Be2SnSiAs4 in I-4, Ti on Sn's site
functional: the study of a defect (r2SCAN, against HSE06's band edges)
defect formation energy E_f (E_F at midgap, most favorable chemical potentials): 1.30 eV
defect formation energy at mid-gap on the lowest-energy site under the most favorable growth conditions: 1.30 eV

R-phase BiFeO3
functional: r2SCAN+U (on a learned potential's structures, which DFT didn't relax again where its forces were small, with any size correction from that potential's own relaxations)
remark: here with no correction for the supercell's size
lowest energy barrier for long-range migration of interstitial Cu: 0.827 eV